[r2SCAN] W2La2O9 in P-1, No. 2, S(O) center (site 7 of 9), 1 out of 18: substitution energy = 3.86 eV
[r2SCAN+rVV10] Sn5Ge7 in P3, No. 143, As(Ge) center (next to 4 Sn), 1 out of 21: substitution energy = 0.01 eV
[SOGGA] anti-ReO3 copper nitride, Mo(Cu) center, 1 out of 24: substitution energy = 2.10 eV
[LDA] TiSiC2 in P3m1, No. 156, B(Si) center, 1 out of 9 (remark: doubtful: it includes the strain energy of another functional's geometry): substitution energy = 2.99 eV
[PBEsol] Pt3Bi4Te2 in P31m, I substituting for Te, 1 in 6: substitution energy = 0.18 eV
[PET-OMat-S (machine-learned potential)] Ga3Rh2Sr2 in C2/m, No. 12, Co(Rh) center, 1 out of 8: substitution energy = 1.25 eV
[PBEsol] InAl2C in P63/mmc, Zn substituting for In, 1 in 8: substitution energy = 0.25 eV
[r2SCAN+rVV10] SnAl5CaBa4 in P-6m2, No. 187, Bi(Sn) center, 1 out of 4 (remark: doubtful): substitution energy = -0.65 eV
[r2SCAN] Co2IrNb in P4/mmm, No. 123, Mn(Co) center, 1 out of 16 (remark: doubtful): substitution energy = -0.95 eV
[HSE06] MgLa3Pt2AuIn2 in Amm2, Ge substituting for In, 1 in 8: substitution energy = 0.15 eV
[r2SCAN] Cr5Pt3 in Cmmm, Al substituting for Pt (next to 8 Cr and 4 Pt), 1 in 12 (remark: doubtful: it includes the strain energy of another functional's geometry): substitution energy = 7.13 eV
[optB88-vdW] Sc3Rh2In4 in P-6, Ga substituting for In (12-fold site), 1 in 12 (remark: doubtful: it includes the strain energy of another functional's geometry): substitution energy = -0.37 eV